CaBaTi<sub>2</sub>O<sub>6</sub> (space group P4/mmm) by DFT-LDA (remark: doubtful: it includes the strain energy of another functional's geometry) => energy of formation -3.5 eV per atom